{"formula": "Σ3 (112)[1-10] symmetric tilt grain boundary in bcc Nb", "xc": "DFT (r2SCAN)", "closest Nb-Nb contact distance [Å]": 2.80}